Calculated properties

Within r2SCAN+rVV10, the reaction O-InMe(dmp)* + H2O → O-In(OH)(dmp)* + CH4 (co-reactant's ligand exchange; following O-H* + InMe2(dmp) → O-InMe(dmp)* + CH4; the grafted In is bonded to two O of the surface; dmp = 3-dimethylaminopropyl) on non-crystalline InGaZnO4 bearing 6.9 surface OH groups per nm² (1.16 nm² cell) (remark: one patch of a glass that a learned potential made; charges from the smooth valence density) is found to have a q_Bader(reacting In) at the TS of 1.68 e, a q_Bader(reacting C) at the TS of -0.31 e, a q_Bader(reacting O) at the TS of -1.29 e and a q_Bader(reacting H) at the TS of 0.48 e.
Within r2SCAN+rVV10, the reaction PH2C(CH3)3(g) → PHC(CH3)3* + H* (dissociative adsorption; PHC(CH3)3 goes to the In atom and H to the P atom) at two bonded surface atoms (bare In and bare P) on bare InP(110) (1.47 nm² cell) (remark: charges from the smooth valence density) is found to have a q_Bader(reacting In) at the TS of 0.88 e and a q_Bader(reacting H) at the TS of 0.02 e.
The ligand transfer F* + Al(CH3)3 → CH3* + AlF(CH3)2, which hands CH3 to a top In atom (originally bonded to 3 O and 3 F) on fluorinated (111) surface of cubic bixbyite In2O3, 3.4 F atoms/nm² (1.78 nm² cell) was studied in r2SCAN+rVV10, where its Bader charge of the reacting In at the TS equals 1.92 e, its Bader charge of the reacting F at the TS equals -0.86 e, its Bader charge of the reacting Al at the TS equals 2.42 e and its Bader charge of the reacting C at the TS equals -0.62 e.